Calculated properties

Within GGA-PBEsol, a neutral hydrogen interstitial in rhombohedral Sc6InN7 in R-3 (28-atom cell) is found to have a calculated largest energy gap near the Fermi level of 0.658 eV and a calculated electronic gap between occupied and empty levels of 0.000 eV.

Within GGA-PBEsol, a neutral ruthenium vacancy in tetragonal LaRu2GeP in I4mm (25-atom cell, from the pure elements) is found to have a formation enthalpy of 1.78 eV.

monoclinic Pt4Mg5Ga in C2/m was studied in HSE12s+SOC, where its average DOS within approximately ±0.4 eV of the Fermi level equals 0.354 states/eV per atom.

A neutral tantalum vacancy in monoclinic PdTa2Te6 in C2/m (27-atom cell) was studied in r2SCAN+rVV10, where its average DOS within approximately ±0.4 eV of the Fermi level equals 0.388 states/eV per atom.

Within HSE06, orthorhombic Zr2CrN3 in Immm (remark: doubtful: it includes the strain energy of another functional's geometry) is found to have a formation energy per atom of -1.40 eV atom⁻¹.

A substitutional phosphorus impurity at the tellurium site (next to 6 Ca) in trigonal SrCa2Te3 in P-3m1 (16.7% P) was studied in SCAN (remark: doubtful: differences from other cells or methods may come from unequal k-meshes, smearings or other settings), where its maximum site-projected spin moment equals 0.320 μB.

monoclinic Ta2NbW2Mo4 in C2/m was studied in PET-OMat-S (machine-learned potential), where its shear modulus (VRH average) equals 93.63 GPa, its Hill-averaged Young's modulus equals 248.6 GPa, its νH equals 0.327, its longitudinal wave speed cL in a polycrystal equals 5.218 km s⁻¹, its transverse sound velocity vt of the polycrystalline aggregate equals 2.643 km s⁻¹ and its Debye temperature (elastic) equals 345.7 K.

Within LAK, rhombohedral HfTeH2 in R3m is found to have an electron effective mass of 0.29 m0.

Within B3PW91, a substitutional yttrium impurity at the magnesium site in monoclinic MgVO2 in C2/m (1 in 8) is found to have a calculated largest energy gap near the Fermi level of 1.129 eV and a calculated electronic gap between occupied and empty levels of 0.000 eV.

A substitutional copper impurity at the magnesium site in lithium niobate-type magnesium titanium trioxide (1 in 8) was studied in PBEsol+DMFT, where its max. long-lived d moment (PM state) equals 0.931 μB and its highest instantaneous on-site magnetic moment of the d electrons equals 0.978 μB.

The (110) surface of RuRhAl2 in Fm-3m (6.3 Å film) was studied in MVS (remark: doubtful), where its average DOS within approximately ±0.2 eV of the Fermi level equals 0.585 states/eV per atom.

Within HLE16, the (010) surface of Si in P21/m (3.8 Å film, hydrogen-capped) is found to have an ionization energy of 6.96 eV.